Calculated properties

Cu8SnGe (P422) / SCAN (remark: doubtful: it includes the strain energy of another functional's geometry) / energy of mixing from Cu4Ge and Cu4Sn in the P4/nbm structure: 18.79 meV/atom